First-principles data

Task: estimate the r²SCAN+rVV10 with HSE06 band edges result for Pm-3m MgPd(110) on F-43m YNiBi(110) (remark: this method failed a lab check: a barrier's change between two metals on one substrate).
Answer: n-SBH 0.13 eV and p-SBH 0.09 eV

Q: What does DFT-r2SCAN give for a largely disordered MgSr electrode on amorphous Al2O3, with 7 O/nm² at the interface (remark: a learned potential made the glass; this method failed its lab check)?
A: The Φm,eff is 3.180 eV.

Q: What does r²SCAN+rVV10 give for CeO2(111) with a rhombohedral MoS2(0001) overlayer?
A: The work per unit area to separate the interface into two free surfaces is 0.36 J m-2, the shortest nearest-neighbour distance across the interface is 3.01 Å and the interface dipole barrier is 0.04 eV.

Q: What does r²SCAN+rVV10 with HSE06 band edges give for monolayer HfSSe stacked on monolayer MoSeTe (remark: unreliable, as it has next to no gap)?
A: The CBO (HfSSe relative to MoSeTe) is -1.284 eV.